formula; symmetry; case; method; result; experiment
Au5Ag6In3; P3m1; -0.75% biaxial strain in the (0001) plane; DFT (PBEsol); "a-axis lattice constant 2.968 angstrom; c-axis length 32.80 angstrom; crystal density 13.11 g/cm³; mean NN distance 2.883 angstrom; shortest Ag–neighbor distance in the first coordination shell 2.843 angstrom; maximum distance from Ag to its first-shell neighbors 2.979 angstrom"; -
Hf2TiNb2N5; Immm; +0.75% biaxial strain in the (010) plane; DFT (PBEsol); "a-axis lattice constant 3.133 angstrom; unit-cell edge length b 4.385 angstrom; c-axis length 15.64 angstrom; crystal density 10.21 g/cm³; mean NN distance 2.181 angstrom; shortest Ti–neighbor distance in the first coordination shell 2.159 angstrom"; -
CoIr2Ni5Si8; Pm; -; r2SCAN meta-GGA; "a-axis lattice constant 7.835 angstrom; unit-cell edge length b 3.280 angstrom; c-axis length 7.837 angstrom; crystal density 7.968 g/cm³; mean NN distance 2.288 angstrom; conventional unit cell angle β 95.75 deg"; -
SnNb3; No. 221; -; r2SCAN meta-GGA; "a-axis lattice constant 4.212 angstrom; crystal density 8.834 g/cm³; mean NN distance 2.978 angstrom; shortest Nb–neighbor distance in the first coordination shell 2.978 angstrom; maximum distance from Nb to its first-shell neighbors 2.978 angstrom"; SnNb3 (Pm-3n): density 8.91 g/cm³ (x-ray lattice parameters)
Au2Cs2I3Cl3; No. 42; -; DFT (PBE); "a-axis lattice constant 11.66 angstrom; unit-cell edge length b 11.69 angstrom; c-axis length 11.53 angstrom; crystal density 4.845 g/cm³; mean NN distance 2.794 angstrom"; -
Li3N; P6/mmm; -; DFT (PBE); "a-axis lattice constant 3.634 angstrom; c-axis length 3.865 angstrom; crystal density 1.308 g/cm³; mean NN distance 2.015 angstrom; shortest Li–neighbor distance in the first coordination shell 1.932 angstrom; maximum distance from Li to its first-shell neighbors 2.098 angstrom"; a = 3.665, c = 3.89 Å (Li3N type, hP4), density 1.27 g/cm³
wurtzite BeTe; No. 186; -; DFT (PBEsol); "a-axis lattice constant 3.953 angstrom; c-axis length 6.528 angstrom; crystal density 5.136 g/cm³; mean NN distance 2.427 angstrom; shortest Te–neighbor distance in the first coordination shell 2.427 angstrom; maximum distance from Te to its first-shell neighbors 2.438 angstrom"; BeTe (zincblende, F-43m): density 5.09 g/cm³ (calculated (X-ray) density)
Ni4PtCo2Fe; No. 99; -; DFT (PBE); "a-axis lattice constant 3.599 angstrom; c-axis length 7.205 angstrom; crystal density 10.74 g/cm³; mean NN distance 2.508 angstrom"; -
LuLaO3; No. 156; -; DFT (PBE); "a-axis lattice constant 3.764 angstrom; c-axis length 5.996 angstrom; crystal density 8.168 g/cm³"; -
AgYO2; No. 187; started as P-6m2; DFT (PBE); "a-axis lattice constant 4.022 angstrom; c-axis length 4.659 angstrom; crystal density 5.821 g/cm³; mean NN distance 2.322 angstrom; minimum Ag–neighbor distance d_min 2.322 angstrom"; -
SnGe2Si3N8; No. 6; -1.2% biaxial strain in the (001) plane; DFT (PBEsol); "a-axis lattice constant 7.759 angstrom; unit-cell edge length b 3.007 angstrom; c-axis length 8.029 angstrom; crystal density 4.651 g/cm³; mean NN distance 1.771 angstrom; shortest N–neighbor distance in the first coordination shell 1.696 angstrom"; -
SnCdO3; No. 155; -1.6% biaxial strain in the (11-20) plane; DFT (PBEsol); "a-axis lattice constant 5.538 angstrom; c-axis length 14.19 angstrom; crystal density 7.265 g/cm³; mean NN distance 2.101 angstrom; shortest Sn–neighbor distance in the first coordination shell 2.050 angstrom; maximum distance from Sn to its first-shell neighbors 2.128 angstrom"; unstrained SnCdO3 (perovskite type, Pnma): density 7.615 g/cm³ (X-ray cell volume)